When Rb2MgSnSe4 (I-42m) is calculated with r2SCAN+rVV10, the shear modulus is 15 GPa and the Young's modulus is 38 GPa.

We ran HSE06 with spin-orbit coupling where it matters, at 300 K on Ga2S3 (Imm2) and found that its density-of-states mass of the holes in HSE06 is 1.84 mₑ.

When Ca2MgGeS4 (P3m1, trigonal) is calculated with r²SCAN, the shear modulus is 35 GPa and the Young's modulus is 87 GPa.

When Sr3In (Fm-3m, cubic) is calculated with r²SCAN, the density is 3.92 g/cm³, the energy above competing phases is 157 meV/atom, the cohesive energy is 2.13 eV/atom and the states at Fermi level is 0.68 per eV per atom.

When Mg2Cd15Si6B2O32 (P-1) is calculated with r²SCAN, the volume is 12.4 Å³/atom.

When the (230) AgCdBeAlS4 surface (Pc, monoclinic) is calculated with r2SCAN+rVV10 (remark: perhaps lowered by a distortion), the surface energy is 0.58 J/m2.

We ran r2SCAN+rVV10 on SnGeAs (R-3m) and found that its density is 5.71 g/cm³, its energy above competing phases is 43 meV/atom, its cohesive energy is 3.55 eV/atom and its states at Fermi level is 0.16 per eV per atom.

We ran r²SCAN on SrCa2Al6C6 (Pnma) and found that its shear modulus is 99 GPa and its Young's modulus is 238 GPa.

When Lu2MgSiC (Cmcm, orthorhombic) is calculated with r²SCAN, the volume is 18.8 Å³/atom.

We ran r²SCAN on the (1-10) surface of Ti8Si16O47Se (P1) and found that its surface energy is 0.68 J/m2.

We ran HSE on CdBe31Te32 (P-43m, cubic) and found that its net moment is 0.00 μB/atom.

We ran r2SCAN+rVV10 on AgBi5Se8 (F-43m) and found that its density is 6.81 g/cm³, its energy above competing phases is 69 meV/atom and its cohesive energy is 3.02 eV/atom.

When the (101) Ni5Ge3 surface (C2/c, monoclinic) (spin-paired calculation) is calculated with r²SCAN, the surface energy is 1.46 J/m2.

When YWSbO6 (P212121, orthorhombic) is calculated with HSE, the calculated least direct gap is 3.62 eV, the density is 6.43 g/cm³ and the energy above competing phases is 59 meV/atom.

When zinc-site chromium in Zn2I2BrCl (Cmc21, orthorhombic) is calculated with the study of a defect (r2SCAN+rVV10, against HSE06's band edges), the defect's formation energy in mid-gap, under the growth that favours it is 1.12 eV.

We ran r2SCAN+rVV10 on K4MgSi2Se2 (P-42m, tetragonal) and found that its density is 2.47 g/cm³, its energy above competing phases is 172 meV/atom and its cohesive energy is 3.02 eV/atom.